DFT results

* WMo3S12 in Pm: DFT-LDA calculated smallest direct gap 0.916 eV